With DFT (r2SCAN), we obtain for a Mn substitutional on Mg (MnMg) (next to 4 In and 8 Mg) in Mg6InAl (space group P4/mmm) (sublattice concentration 1/24) an electronic density of states near the Fermi level (within about 0.4 eV) of 0.402 states/eV per atom, a near-EF spin polarization of -3.88 % and a largest single-site spin moment (m_max) of 4.225 μB. Calculations on Cu2GaBS4 (space group Ama2) with DFT (r2SCAN) yield an enthalpy of formation of -0.5 eV per atom. Calculations on TiNb10 (space group C2/m) with hybrid DFT (HSE06) yield an electronic density of states near the Fermi level (within about 0.4 eV) of 1.207 states/eV per atom. With r2SCAN+D3(BJ), we obtain for a neutral Zr-on-Sn antisite (ZrSn) in Zr5Sn3S (space group P63/mcm) (36-atom supercell, referenced to the pure elements) (remark: doubtful: it includes the strain energy of another functional's geometry) an E_f of 2.5 eV. Calculations on Pb2In3GaO8 (space group R-3m) with DFT (PBEsol) yield an enthalpy of formation of -1.5 eV per atom. Calculations on LaZnAl (100) (space group C2/m) (7.6-Å-thick slab) with DFT (PBEsol) yield an electronic density of states near the Fermi level (within about 0.2 eV) of 0.872 states/eV per atom. With DFT (r2SCAN), we obtain for a Cd substitutional on Zn (CdZn) in Mg2ZnSb2 (space group P3m1) (sublattice concentration 1/9) a substitution energy of -0.1 eV. With HSE03, we obtain for Sc4BiAs2 (space group P21/m) an electronic density of states near the Fermi level (within about 0.4 eV) of 0.481 states/eV per atom. With DFT (PBEsol), we obtain for La6C2N (space group C2/m) a calculated energy band gap of 0.0 eV. Calculations on the (010) surface plane of SrTeO4 (strontium tellurate) (space group P2/c) (6.0-Å-thick slab) with DFT (r2SCAN) yield a calculated energy band gap of 2.7 eV. Calculations on Zn5Hg3Se4Te4 (space group Cm) with DFT (r2SCAN) yield a mixing energy relative to Zn2SeTe and Hg2SeTe in the P3m1 structure of 17.45 meV/atom. With DFT (PBEsol), we obtain for LaY2RhPd2Sn3 (010) (space group Amm2) (6.5-Å-thick slab) a work function φ of 3.4 eV. With rVV10, we obtain for a nanosheet of CaOCl (space group C2/m) (2-layer stack) a direction-averaged hole mass mh (harmonic mean) of 1.726 m_e. With rMS-RPBEl, we obtain for K3NbO2S2 (space group Fmm2) (remark: doubtful) a CBM effective mass of 1.70 m_e. Calculations on AuSbS2 (100) (space group P-1) (10.7-Å-thick slab) with DFT (PBEsol) yield an electron affinity of 4.4 eV. Calculations on Bi3As5Se12 (space group Pm) with mTASK yield a direction-averaged hole mass mh (harmonic mean) of 0.849 m_e.